Calculated properties

Task: estimate the r²SCAN+U result for Ti3MnLi2O8 [P31c].
Answer: formation energy per atom -2.9 eV/atom

Task: estimate the r²SCAN result for Hf3ScN [P3m1].
Answer: formation energy per atom -0.8 eV/atom

Q: What does r²SCAN give for Al2NiHf6 [P-62m]?
A: The formation energy per atom is -0.4 eV/atom.

Task: estimate the r²SCAN result for Zr2CS [R-3m].
Answer: formation energy per atom -1.5 eV/atom

Q: What does r²SCAN give for Li3PdH2 [P4/mmm]?
A: The formation energy per atom is -0.3 eV/atom.

Task: estimate the r²SCAN result for Ga2Sc6N [Fm-3m].
Answer: formation energy per atom -0.8 eV/atom

Task: estimate the r²SCAN+rVV10 result for InCoSc2 [P4/mmm].
Answer: formation energy per atom -0.5 eV/atom

Task: estimate the r²SCAN result for Nb7Sr6O21 [R-3].
Answer: formation energy per atom -3.1 eV/atom

Q: What does r²SCAN+rVV10 give for CdIn4As4Se [R3m]?
A: The formation energy per atom is -0.4 eV/atom.

Task: estimate the r²SCAN result for Ba6ThO8 [Fm-3m].
Answer: formation energy per atom -3.0 eV/atom

Q: What does r²SCAN+rVV10 give for In2AgAsTe2 [I-4m2]?
A: The formation energy per atom is -0.3 eV/atom.

Q: What does HSE give for Y4C2F [R-3m]?
A: The formation energy per atom is -1.1 eV/atom.

Task: estimate the r²SCAN+U result for CrVO4-type GaPO4 [Cmcm].
Answer: formation energy per atom -2.4 eV/atom
In experiments on GaPO4 (trigonal, P3121), the formation enthalpy is -1413 kJ/mol.

Task: estimate the r²SCAN result for Zn2AuCa2P3 [P6_3/mmc].
Answer: formation energy per atom -0.9 eV/atom

Task: estimate the r²SCAN+rVV10 result for GaSm3O6 [Cmc2_1].
Answer: formation energy per atom -3.4 eV/atom

Q: What does r²SCAN+rVV10 give for BiTl3Na2 [C2/m]?
A: The formation energy per atom is -0.2 eV/atom.

Task: estimate the r²SCAN result for CaHgSn [P63mc].
Answer: formation energy per atom -0.6 eV/atom

Task: estimate the r²SCAN+rVV10 result for Zr2BiO2 [I4/mmm].
Answer: formation energy per atom -2.4 eV/atom

Task: estimate the r²SCAN+rVV10 result for BiHg8 [P-1].
Answer: formation energy per atom 0.0 eV/atom

Task: estimate the HSE result for BeZnGe2N4 [I-4].
Answer: formation energy per atom -0.4 eV/atom

Task: estimate the r²SCAN+rVV10 result for NbTi4Bi7O21 [C2].
Answer: formation energy per atom -2.3 eV/atom

Task: estimate the r²SCAN result for Ir5Mn3 [Cmmm].
Answer: formation energy per atom -0.3 eV/atom

Q: What does r²SCAN+U give for Fe5P4O16 [P-1]?
A: The formation energy per atom is -2.2 eV/atom.

Q: What does r²SCAN give for GaTa3C [Cmcm]?
A: The formation energy per atom is -0.6 eV/atom.